First-principles data

[r²SCAN] SiS₂ (C2, no. 5): lattice constant a = 18.68 Å, lattice parameter b = 5.191 Å, unit cell dimension c = 5.592 Å
[PBEsol] Ta2Co3Ni3Al4 (I4/mmm): ΔE_mix vs. P4/mmm TaCo₃Al₂ and P4/mmm TaNi₃Al₂ = 9.472 meV/atom